HSE06 hybrid DFT gives the (110) surface of HgZnSe2 (I-42d) (6.3 Å film) a mean nearest-neighbour distance of 2.461 Å, a distance between the top and bottom atomic planes of the slab of 4.712 Å and a shortest interatomic distance of 2.402 Å.
r2SCAN meta-GGA gives the (110) surface of TaB2 (I41/amd) (11.2 Å film) a mean nearest-neighbour distance of 1.956 Å, a distance between the top and bottom atomic planes of the slab of 10.08 Å and a shortest interatomic distance of 1.687 Å.
DFT (PBEsol) predicts that the (110) surface of Sr2In3Bi2 (C2/m) (9.5 Å film) has a mean nearest-neighbour distance of 3.095 Å, a distance between the top and bottom atomic planes of the slab of 7.689 Å and a shortest interatomic distance of 2.933 Å.
DFT (PBEsol) predicts that the (100) surface plane of Sr2SnS3 (C2/c) (12.6 Å slab) has a mean nearest-neighbour distance of 2.844 Å, a distance between the top and bottom atomic planes of the slab of 10.42 Å and a shortest interatomic distance of 2.796 Å.
HSE06 hybrid DFT predicts that the (010) surface plane of MgBe2S3 (Cc) (16.4 Å slab) has a mean nearest-neighbour distance of 2.131 Å, a distance between the top and bottom atomic planes of the slab of 14.75 Å and a shortest interatomic distance of 1.998 Å.
r2SCAN meta-GGA predicts that the (100) surface plane of RhCuSe4 (P2/m) (19.2 Å slab) has a mean nearest-neighbour distance of 2.406 Å, a distance between the top and bottom atomic planes of the slab of 18.03 Å and a shortest interatomic distance of 2.360 Å.
HSE06 hybrid DFT gives the (11-20) surface plane of La2LuScO6 (P3m1) (7.4 Å slab) a mean nearest-neighbour distance of 2.134 Å, a distance between the top and bottom atomic planes of the slab of 6.075 Å and a shortest interatomic distance of 2.001 Å.
r2SCAN meta-GGA gives the (001) surface plane of TaW2Mo8 (C2/m) (17.8 Å slab) a mean nearest-neighbour distance of 2.656 Å, a distance between the top and bottom atomic planes of the slab of 16.95 Å and a shortest interatomic distance of 2.518 Å.
r2SCAN meta-GGA predicts that the (100) surface plane of NiCu2Si (I-4m2) (7.2 Å slab) has a mean nearest-neighbour distance of 2.367 Å, a distance between the top and bottom atomic planes of the slab of 5.445 Å and a shortest interatomic distance of 2.287 Å.
DFT (PBEsol) gives the (11-20) surface plane of FeCo3 (R-3m) (3.7 Å slab) a mean nearest-neighbour distance of 2.315 Å, a distance between the top and bottom atomic planes of the slab of 2.400 Å and a shortest interatomic distance of 2.223 Å.
r2SCAN meta-GGA predicts that the (110) surface plane of Ba2Pt3 (Cmce) (9.7 Å slab) has a mean nearest-neighbour distance of 2.816 Å, a distance between the top and bottom atomic planes of the slab of 8.932 Å and a shortest interatomic distance of 2.618 Å.
DFT (PBEsol) gives the (101) surface plane of TlAlPo2 (I4/mcm) (8.1 Å slab) a mean nearest-neighbour distance of 2.831 Å, a distance between the top and bottom atomic planes of the slab of 6.498 Å and a shortest interatomic distance of 2.570 Å.
r2SCAN meta-GGA predicts that the (110) surface plane of BiNbO4 (Cmc2_1) (11.3 Å slab) has a mean nearest-neighbour distance of 1.976 Å, a distance between the top and bottom atomic planes of the slab of 10.80 Å and a shortest interatomic distance of 1.762 Å.
r2SCAN meta-GGA predicts that the (010) surface plane of Ag2Nb3Se6Te (Amm2) (15.2 Å slab) has a mean nearest-neighbour distance of 2.600 Å, a distance between the top and bottom atomic planes of the slab of 13.88 Å and a shortest interatomic distance of 2.447 Å.
r2SCAN meta-GGA gives the (10-10) surface plane of Ti2Co3Ga (P-3m1) (7.1 Å slab) (remark: doubtful) a mean nearest-neighbour distance of 2.447 Å, a distance between the top and bottom atomic planes of the slab of 5.861 Å and a shortest interatomic distance of 2.403 Å.
r2SCAN meta-GGA gives the (100) surface plane of Rh2InP (Pmmn) (7.1 Å slab) a mean nearest-neighbour distance of 2.355 Å, a distance between the top and bottom atomic planes of the slab of 5.366 Å and a shortest interatomic distance of 2.198 Å.